Calculated properties

* cubic Rb2LiYAt6 [Fm-3m, no. 225]: r2SCAN+rVV10 volume 44.7 Å^3/atom
* orthorhombic IrPS [Pca21, no. 29]: r²SCAN occupation n_5d per Ir atom 7.9, Ir 5d-band center vs. VBM (occupied states) -2.64 eV, occupation n_3p per P atom 3.3, P 3p-band center vs. VBM (occupied states) -3.96 eV, occupation n_3p per S atom 4.4, S 3p-band center vs. VBM (occupied states) -4.27 eV
* hexagonal Ca6IrTe2 [P-62m, no. 189]: r2SCAN+rVV10 CIE L* 68, a* -6, CIELAB b* 13, C* 15
* rhombohedral Ca2Ag5Zn12 [R-3m, no. 166]: r²SCAN D(E_F) 0.31 per eV per atom
* orthorhombic La3CBi [Cmmm, no. 65]: r2SCAN+rVV10 normalized first moment of the occupied Bi 6s projected density of states about E_F -10.97 eV, occupation n_6p per Bi atom 3.6, normalized first moment of the occupied Bi 6p projected density of states about E_F -2.59 eV
* MgIn2S4 [I-42m]: r2SCAN+rVV10 pressure derivative of the band gap 38.2 meV/GPa, calculated volumetric deformation potential of the energy gap -1.40 eV, calculated a_V (lowest direct gap) -1.40 eV, incompressibility K 36.7 GPa
* orthorhombic CaLa2O4 [Pnma, no. 62]: r²SCAN conduction-band effective mass 1.30 m_e
* rhombohedral Ni3Rh2 [R-3m, no. 166]: r²SCAN R(450 nm) 74 %, R(550 nm) 73 %, R(633 nm) 73 %, R(650 nm) 73 %
* rhombohedral W3Te4 [R-3, no. 148]: r2SCAN+rVV10 (remark: metallic, and in good metals electrons carry most of the heat) Pugh ratio (K/G) 2.40, longitudinal wave velocity 2.64 km s⁻¹, S-wave velocity V_S 1.36 km s⁻¹, Debye-averaged speed of sound 1.53 km s⁻¹, Debye temperature θ_D 154 K, minimal lattice thermal conductivity (k_min) 0.34 W/(m K)
* rhombohedral SrAl3(BO3)4 [R32, no. 155]: r²SCAN heat of formation -2.87 eV/atom
* rhombohedral SrCuAu4Zn2 [R-3m, no. 166]: r²SCAN CIE L* 89, a* 0.00, CIELAB b* 6, C* 6
* SrTh(CN2)3 [R3]: r²SCAN heat of formation -0.80 eV/atom
* triclinic Li3Ni3FeO8 [P-1, no. 2]: r2SCAN+U volume 9.1 Å^3/atom
* Chevrel-phase NdMo6Se8: r²SCAN (remark: metallic, and in good metals electrons carry most of the heat) Pugh ratio (K/G) 1.97, longitudinal wave velocity 4.26 km s⁻¹, S-wave velocity V_S 2.34 km s⁻¹, Debye-averaged speed of sound 2.61 km s⁻¹, Debye temperature θ_D 282 K, minimal lattice thermal conductivity (k_min) 0.65 W/(m K)
* triclinic Mg2CrTa2O8 [P-1, no. 2]: r2SCAN+U Pugh ratio (K/G) 2.06, longitudinal wave velocity 5.64 km s⁻¹, S-wave velocity V_S 3.06 km s⁻¹, Debye-averaged speed of sound 3.42 km s⁻¹, Debye temperature θ_D 452 K, minimal lattice thermal conductivity (k_min) 1.3 W/(m K)
* hexagonal Ba2Sr3Ga5Sn [P-6m2, no. 187]: r²SCAN modulus of rigidity 24.3 GPa, elastic modulus (E) 60.0 GPa, lateral contraction ratio ν 0.23, theoretical density 5.25 g/cc, incompressibility K 37.2 GPa, universal anisotropy 0.10
* orthorhombic Y2Al3Ge [Pmm2, no. 25]: r²SCAN bulk elastic modulus 74 GPa
* orthorhombic VCo5 [Cmmm, no. 65]: r²SCAN bulk elastic modulus 187 GPa
* double perovskite LiLa2TaO6: r²SCAN occupation n_2p per O atom 4.9, O 2p-band center vs. VBM (occupied states) -1.63 eV
* orthorhombic LuTc4Ge2 [Cmmm, no. 65]: r²SCAN CIE L* 77, a* 1, CIELAB b* -4, C* 4
* trigonal NbV8W3 [P3m1, no. 156]: r²SCAN CIE L* 82, a* 0.00, CIELAB b* -2, C* 2
* orthorhombic Ba2Zn2Sn [Cmmm, no. 65]: r²SCAN interband ε_2 at 3 eV 8.7, interband ε_2 at 5 eV 4.2
* BaCo2Cl6 [C2/c]: r2SCAN+U+rVV10 absolute value of the nuclear quadrupole coupling constant of cobalt 41.5 MHz, highest NQR transition frequency for Co 8.74 MHz
* CsTlThCl6 [P-31c]: HSE calculated band gap 4.92 eV